According to r²SCAN+rVV10//rev-vdW-DF2, the reaction of adsorbed cyclo[CH(O)CHCH2CH2CHCH] with adsorbed O to adsorbed cyclo[CH(O)CHCHCH2CHCH] and OH on Rh(100) (remark: not checked against measurements) has a ΔE_rxn (species adsorbed separately) of -0.57 eV.